LAK on r²SCAN geometries predicts that an O atom (bonded to 1 Ga and 3 Zn; 2.75 Å from the defect) at interstitial H (charge +1; as a hydroxyl; nearest metals Zn at 2.4 Å, Zn at 2.4 Å, Zn at 2.4 Å, Ga at 2.4 Å and In at 2.7 Å) in low-density non-crystalline InGaZnO4 (mass density 5.53 g/cm³) (remark: such values missed their lab check; a learned potential made the glass) has a ¹⁷O quadrupole coupling C_Q (eQV_zz/h) of 1.95 MHz.